First-principles data

Zn2Ge (Fm-3m)
functional: RPA@r2SCAN
heat of formation: 0.07 eV atom⁻¹

cubic AgAuNi2 (Fm-3m, cubic)
functional: GGA-PBEsol
heat of formation: 0.17 eV atom⁻¹

cubic RbCsSe (F-43m, cubic)
functional: HSE06
heat of formation: -1.16 eV atom⁻¹

hexagonal BeAgAs (P6_3/mmc, hexagonal)
functional: BEEF-vdW
heat of formation: 0.10 eV atom⁻¹

Cd2Ga2O5 (R3m)
functional: LAK
remark: doubtful: it includes the strain energy of another functional's geometry
heat of formation: -1.67 eV atom⁻¹

hexagonal BiAlCaO (P6_3mc, hexagonal)
functional: GGA-PBEsol
heat of formation: -1.51 eV atom⁻¹

hexagonal NaRbCsP (P6_3mc, hexagonal)
functional: r²SCAN
heat of formation: -0.35 eV atom⁻¹

tetragonal Zn6NbHf (P4/mmm, tetragonal)
functional: PET-OMat-S (machine-learned potential)
heat of formation: -0.18 eV atom⁻¹

In3Ga2N5 (R3m)
functional: PET-OMAD-S (machine-learned potential)
heat of formation: -0.18 eV atom⁻¹

Bi3AsSe6 (R3m)
functional: r2SCAN+D3(BJ)
heat of formation: -0.33 eV atom⁻¹

hexagonal Al6ZrY2 (P6/mmm, hexagonal)
functional: GGA-PBEsol
heat of formation: -0.49 eV atom⁻¹

Ti6TaAlC4 (P-6m2)
functional: r²SCAN
heat of formation: -0.82 eV atom⁻¹